Simulation summary

We ran RPBE on the B27 TiSi(001) surface (7.4 Å slab) and found that its mean density of states in a window of roughly ±0.2 eV centred on E_F is 1.028 states/eV per atom.
We ran GGA-PBEsol on ordered SrSe0.75S0.25 (Pm-3m) and found that its polycrystalline longitudinal sound velocity is 4.455 km s⁻¹, its transverse acoustic velocity v_T in polycrystalline form is 2.624 km s⁻¹ and its Debye temperature Θ_D from the average sound velocity is 281.5 K.